Calculated properties

adsorbed SiF₂I on the silicon-terminated (210) surface of HfSi (indexed with b < c < a)
functional: rev-vdW-DF2
shortest adsorbate-to-substrate F–Hf bond distance: 2.31 Å
shortest adsorbate-to-substrate Si–Hf bond distance: 2.63 Å
shortest adsorbate-to-substrate I–Hf bond distance: 2.98 Å
max. F-Si bond length (adsorbate): 1.75 Å
r(Si–I) within the adsorbate: 2.74 Å